{"compound": "AgCo3Ir2", "space_group": "P3m1, No. 156", "method": "SevenNet-0 (machine-learned potential)", "average volume per atom [Å³/atom]": 13.3}
{"compound": "Zn6Ni3FeV2", "space_group": "I4mm, No. 107", "method": "SevenNet-l3i5 (machine-learned potential)", "average volume per atom [Å³/atom]": 12.7}
{"compound": "Pb2AcNaSe4", "space_group": "I-4m2, No. 119", "method": "r²SCAN", "average volume per atom [Å³/atom]": 29.8}
{"compound": "ZrPdGe", "space_group": "Pnma", "method": "r²SCAN", "average volume per atom [Å³/atom]": 17.1}